Calculated properties

compound  case  method  remark  result
elementary step Co(CH2CHCH2)(CO)3* → Co(CH2CHCH)(CO)3* + H* on CoSi(100) (Co/Si termination, I precoverage 5.1 nm⁻²)  1.56 nm² cell  r2SCAN+rVV10//rev-vdW-DF2  the same calculation in rev-vdW-DF2 missed its lab check on clean surfaces' barriers; the slab's lower magnetic state isn't used  activation energy from the adsorbed reactant 1.73 eV; E_a,app (from the gas-phase reactant) 1.28 eV
bond scission in SiHCl3* yielding SiCl3* + H* on Si-terminated TaSi2(10-12) after adsorption of an additional 7.9 Si atoms nm⁻²  1.53 nm² cell  r2SCAN+rVV10//rev-vdW-DF2  the same calculation in rev-vdW-DF2 missed its lab check on clean surfaces' barriers  activation energy from the adsorbed reactant 0.62 eV; reverse reaction barrier with respect to separately adsorbed products 0.89 eV; E_a,app (from the gas-phase reactant) 0.14 eV
the reaction HCOOH* → CHOH* + O* on Mo(110) precovered with 2.3 (EtCp) per nm²  1.75 nm² cell  rev-vdW-DF2  this method missed its lab check on clean surfaces' barriers  activation energy from the adsorbed reactant 0.63 eV; reverse reaction barrier with respect to separately adsorbed products 1.77 eV
reaction Ir(cyclo[CCH2CH2CHCHCH2CH2CH])(Cp)* → Ir(Cp)* + cyclo[CCH2CH2CHCHCH2CH2CH]* on Ir(100)  -  RPBE//rev-vdW-DF2  an adsorbate's ring lies on the surface, and has nearly left its metal; the saddle is mainly another motion than the bond's breaking; further bonds break past the saddle  activation energy from the adsorbed reactant 0.92 eV
elementary step CHCHCHCHC* + * → CCHCHCHC* + H* on Pt(111)  -  r2SCAN+rVV10//rev-vdW-DF2  the same calculation in rev-vdW-DF2 missed its lab check  activation energy from the adsorbed reactant 0.57 eV
reaction Sc(N(CH3)2)3* → Sc(CH3NCH2)(N(CH3)2)2* + H* on Al/Sc-terminated Al3Sc(111) precovered with 3.4 N(CH3)2 per nm²  2.03 nm² cell  rev-vdW-DF2  this method missed its lab check on clean surfaces' barriers; the layer rearranges into a higher form than its reference, and a lower one may exist; an adsorbed state may be short-lived; the surface itself rearranges  activation energy from the adsorbed reactant 0.80 eV
dissociation of adsorbed SiH3Br into adsorbed SiH2Br and H on Si/Ti-terminated C54 TiSi2(131) (a < b < c setting)  -  rev-vdW-DF2  this method missed its lab check; it probably has a faster way to split  activation energy from the adsorbed reactant 0.02 eV; E_a,app (from the gas-phase reactant) -1.66 eV
the reaction SiBr2CH3* → CH3* + SiBr2* on Si-terminated Mo5Si3(110)  -  RPBE//rev-vdW-DF2  -  activation energy from the adsorbed reactant 1.06 eV
reaction Rh(acac)(cod)* → Rh(cyclo[CCH2CH2CHCHCH2CH2CH])(acac)* + H* on Rh(211) precovered with 5.6 CH3 per nm²  1.78 nm² cell, acac: acetylacetonate, cod: 1,5-cyclooctadiene  optB88-vdW//rev-vdW-DF2  the same calculation in rev-vdW-DF2 missed its lab check on clean surfaces' barriers  activation energy from the adsorbed reactant 0.40 eV; E_a,app (from the gas-phase reactant) -0.71 eV
reaction Al(CH3)* → Al* + CH3* on Al-terminated D023-ZrAl3(110)  -  RPBE//rev-vdW-DF2  -  activation energy from the adsorbed reactant 0.91 eV
reaction Co(cyclo[C(CHCH3)CHCHCHCH])(EtCp)* → Co(EtCp)* + cyclo[C(CHCH3)CHCHCHCH]* on Co/Si-terminated CoSi2(110)  -  optB88-vdW//rev-vdW-DF2  the same calculation in rev-vdW-DF2 missed its lab check  activation energy from the adsorbed reactant 0.49 eV
the reaction Ru(OH)* → Ru* + OH* on Al/Ru-terminated RuAl(110)  -  rev-vdW-DF2  this method missed its lab check  activation energy from the adsorbed reactant 0.55 eV
the reaction Ru(C2H5)Cp(CO)2* → Ru(C2H4)Cp(CO)2* + H* on Ru(10-15) precovered with 8.9 O per nm²  1.69 nm² cell  rev-vdW-DF2  this method missed its lab check on clean surfaces' barriers; the layer rearranges into a higher form than its reference, and a lower one may exist; the layer has a lower arrangement that the search missed; the search may have missed a lower arrangement of the layer; further bonds break past the saddle  activation energy from the adsorbed reactant 1.41 eV
reaction HCl* → Cl* + H* on Si-terminated MnP-type RhSi(011) (axes b < a < c) precovered with 8.8 Cl per nm²  1.58 nm² cell  r2SCAN+rVV10//rev-vdW-DF2  the same calculation in rev-vdW-DF2 missed its lab check on clean surfaces' barriers; the saddle has no imaginary mode on a rigid slab  activation energy from the adsorbed reactant 0.48 eV; reverse reaction barrier with respect to separately adsorbed products 1.14 eV
elementary step SiH2I2* → SiH2I* + I* on the Si termination of NbSi2(10-12) at 6.5 nm⁻² Br precoverage  1.53 nm² cell  rev-vdW-DF2  this method missed its lab check on clean surfaces' barriers; the surface itself rearranges; the layer rearranges into a higher form than its reference, and a lower one may exist; the barrier may be too low, as DFT didn't follow the whole path  activation energy from the adsorbed reactant 1.56 eV; reverse reaction barrier with respect to separately adsorbed products 1.20 eV; E_a,app (from the gas-phase reactant) 1.10 eV
reaction TaH(Cp)* → TaH* + (Cp)* on N-terminated ε-TaN(10-11)  -  optB88-vdW//rev-vdW-DF2  the same calculation in rev-vdW-DF2 missed its lab check; a much lower path may exist; only an estimate, as no saddle converged  activation energy from the adsorbed reactant 2.12 eV
the reaction SiH2I2* → SiH2I* + I* on Si-terminated tetragonal MoSi2(112) precovered with 4.0 N(CH3)2 per nm²  1.24 nm² cell  rev-vdW-DF2  this method missed its lab check on clean surfaces' barriers; the barrier may be too high, as the path starts above the reactants' lowest state; the surface itself rearranges; the layer rearranges into a higher form than its reference, and a lower one may exist; DFT didn't follow the whole path  activation energy from the adsorbed reactant 1.42 eV; reverse reaction barrier with respect to separately adsorbed products 2.18 eV; E_a,app (from the gas-phase reactant) 1.01 eV; transition-state energy relative to that on the clean surface, both referenced to the gas phase 1.47 eV
MoCl* dissociation to Mo* + Cl* on Si-terminated Mo3Si(110) at a preadsorbed O density of 5.9 nm⁻²  1.35 nm² cell  optB88-vdW//rev-vdW-DF2  the same calculation in rev-vdW-DF2 missed its lab check on clean surfaces' barriers; the barrier may be too high, as the path starts above the reactants' lowest state; the layer rearranges into a higher form than its reference, and a lower one may exist  activation energy from the adsorbed reactant 1.12 eV; transition-state energy relative to that on the clean surface, both referenced to the gas phase -0.04 eV